At the HSE06 hybrid DFT level, rhombohedral CoHfF<sub>6</sub> (R-3) shows a calculated minimum direct band gap of 5.26 eV and a calculated band gap with SOC of 5.21 eV.
Measurements on Zn3In2O6 (lamellar, wurtzite-type ZnO slabs interspersed with InO3 lamella, R-3m) find a band gap of 2.6 eV. According to HSE06 hybrid DFT, Zn3In2O6 (P1) has a calculated minimum direct band gap of 2.43 eV and a calculated band gap with SOC of 2.40 eV.
According to r2SCAN meta-GGA, trigonal K<sub>2</sub>Ti<sub>2</sub>Sn<sub>2</sub>O<sub>7</sub> (P-3m1) has a calculated minimum direct band gap of 2.78 eV and a calculated band gap with SOC of 2.72 eV.
At the r2SCAN meta-GGA level, trigonal Cs<sub>3</sub>YTa<sub>2</sub>O<sub>8</sub> (P-3m1) shows a calculated minimum direct band gap of 5.31 eV and a calculated band gap with SOC of 5.20 eV.
According to HSE06 hybrid DFT, trigonal DyHoCBr<sub>2</sub> (P3m1) (remark: 4f levels left out) has a calculated minimum direct band gap of 1.56 eV.
According to HSE06 hybrid DFT, monoclinic LuRu<sub>3</sub>O<sub>9</sub> (P2<sub>1</sub>/m) has a calculated minimum direct band gap of 1.47 eV.
At the r2SCAN+U+rVV10 level, CaMnSnBr6 (P-31c) shows a calculated minimum direct band gap of 3.06 eV and a calculated band gap with SOC of 2.84 eV.
At the r2SCAN meta-GGA level, orthorhombic K<sub>3</sub>MoN<sub>3</sub> (Cmcm) shows a calculated minimum direct band gap of 1.67 eV.
According to HSE06 hybrid DFT, Rb4OsO4 (I4/m) has a calculated minimum direct band gap of 2.29 eV.
At the HSE06 hybrid DFT level, FrRb2H3 (P-3m1) shows a calculated minimum direct band gap of 3.23 eV, a calculated band gap with SOC of 3.21 eV and a calculated direct gap E<sub>g</sub>,dir with spin-orbit coupling included of 3.21 eV.
As measured, Dy2S3 (Pnma) has a band gap of 1.77 eV (orthorhombic). According to HSE06 hybrid DFT, orthorhombic Dy<sub>2</sub>S<sub>3</sub> (Pnma) (remark: 4f levels left out) has a calculated minimum direct band gap of 1.51 eV.
At the HSE06 hybrid DFT level, triclinic C<sub>14</sub>H<sub>8</sub>Ag<sub>2</sub>N<sub>8</sub> (P-1) shows a calculated minimum direct band gap of 2.96 eV and a calculated band gap with SOC of 2.94 eV.
At the r2SCAN+U level, rhombohedral SrCo(PO<sub>4</sub>)<sub>2</sub> (R-3) shows a calculated minimum direct band gap of 1.42 eV.
At the HSE06 hybrid DFT level, 1T-VSeS shows a calculated minimum direct band gap of 0.94 eV.
According to HSE06 hybrid DFT, tetragonal NdPaN<sub>2</sub>Se (I4mm) (remark: 4f levels left out) has a calculated minimum direct band gap of 2.56 eV, a calculated band gap with SOC of 2.34 eV and a calculated direct gap E<sub>g</sub>,dir with spin-orbit coupling included of 2.34 eV.
At the HSE06 hybrid DFT level, monoclinic Ag<sub>3</sub>NpCl<sub>7</sub> (Cm) shows a calculated minimum direct band gap of 2.28 eV.
As measured, In2Te3 (F-43m) has a smallest direct gap of 1.14 eV (298 K) and a band gap of 1.0 eV (298 K). According to HSE06 hybrid DFT, monoclinic In<sub>2</sub>Te<sub>3</sub> (C2/m) has a calculated minimum direct band gap of 1.36 eV, a calculated band gap with SOC of 1.16 eV and a calculated direct gap E<sub>g</sub>,dir with spin-orbit coupling included of 1.30 eV.
According to HSE06 hybrid DFT, triclinic C<sub>9</sub>H<sub>11</sub>Br<sub>2</sub>NO<sub>5</sub> (P-1) has a calculated minimum direct band gap of 4.34 eV and a calculated band gap with SOC of 4.24 eV.
According to r2SCAN+rVV10, hexagonal RbY<sub>2</sub>InSe<sub>4</sub> (P-6m2) has a calculated minimum direct band gap of 2.39 eV.
At the r2SCAN+rVV10 level, orthorhombic Ba<sub>4</sub>P<sub>3</sub> (Pbam) shows a calculated minimum direct band gap of 1.05 eV.
According to r2SCAN meta-GGA, rhombohedral CsCuBe<sub>2</sub>F<sub>8</sub> (R-3) has a calculated minimum direct band gap of 1.80 eV.
At the r2SCAN+rVV10 level, Cs3K3Te2Se4 (P-62m) shows a calculated minimum direct band gap of 1.02 eV and a calculated band gap with SOC of 0.68 eV.
According to r2SCAN meta-GGA, monoclinic Li<sub>4</sub>CuO<sub>3</sub> (Cc) has a calculated minimum direct band gap of 1.19 eV.
At the HSE06 hybrid DFT level, monoclinic La<sub>2</sub>ONBr (C2/m) shows a calculated minimum direct band gap of 3.34 eV and a calculated band gap with SOC of 3.07 eV.